Calculated properties

We ran PET-OMat-S (machine-learned potential) on TaW3Mo2N6 (No. 156) ((0001) plane strained biaxially by -0.8%) and found that its energy relative to the unstrained structure is 2.299 meV atom⁻¹ and its mean in-plane stress (negative in compression) is -4.510 GPa.

We ran PBEsol on Ge2Si3 (No. 160) ((0001) plane strained biaxially by +3%) and found that its energy relative to the unstrained structure is 22.18 meV atom⁻¹ and its mean in-plane stress (negative in compression) is 5.374 GPa.

When Ge2BiSb3Te8 (No. 6) (+2.25% [100]/[010] shear strain) is calculated with MACE-MPA-0 (machine-learned potential), the energy relative to the unstrained structure is 0.692 meV atom⁻¹ and the shear stress τ is 0.316 GPa.

We ran MACE-MPA-0 (machine-learned potential) on RuAl2 (No. 139) (-0.5% uniaxial strain parallel to [100]) and found that its energy relative to the unstrained structure is 0.220 meV atom⁻¹ and its uniaxial tensile stress (negative in compression) is -1.037 GPa.

When Ge9Si (No. 160) ((10-10) plane strained biaxially by +3%) is calculated with PET-MAD-S 1.6 (machine-learned potential), the energy relative to the unstrained structure is 16.15 meV atom⁻¹ and the mean in-plane stress (negative in compression) is 3.647 GPa.

We ran GFN1-xTB (tight binding) on Ti2CN (No. 166) ((0001) plane strained biaxially by +3%) and found that its energy relative to the unstrained structure is 23.21 meV atom⁻¹ and its mean in-plane stress (negative in compression) is 12.18 GPa.

When D019 Ti3Ga (No. 194) (+1.5% [11-20] uniaxial strain, lateral dimensions fixed) is calculated with PBEsol, the energy relative to the unstrained structure is 1.902 meV atom⁻¹ and the uniaxial tensile stress (negative in compression) is 2.685 GPa.

When Ba2SrTi3O9 (Cm) (+1% biaxial strain in the (001) plane, other dimensions held) is calculated with MACE-MPA-0+D3(BJ) (machine-learned potential), the energy relative to the unstrained structure is 2.517 meV atom⁻¹ and the mean in-plane stress (negative in compression) is 3.043 GPa.

When ScInN2 (No. 12) (+1.6% biaxial strain in (001), no Poisson relaxation) is calculated with PET-MAD-S 1.6 (machine-learned potential), the energy relative to the unstrained structure is 8.553 meV atom⁻¹ and the mean in-plane stress (negative in compression) is 6.965 GPa.

When Sn3GeSi2 (No. 156) ((10-10) plane strained biaxially by -0.5%) is calculated with GFN1-xTB (tight binding), the energy relative to the unstrained structure is 0.452 meV atom⁻¹ and the mean in-plane stress (negative in compression) is -0.480 GPa.

When In4Te2SeS (No. 156) ((0001) plane strained biaxially by -1%) is calculated with PBE+D3(BJ), the energy relative to the unstrained structure is 1.249 meV atom⁻¹ and the mean in-plane stress (negative in compression) is -0.655 GPa.

We ran PET-OMat-S (machine-learned potential) on tetragonal molybdenum digermanide (+3.6% [100]/[001] shear strain) and found that its energy relative to the unstrained structure is 7.778 meV atom⁻¹ and its shear stress τ is 4.478 GPa.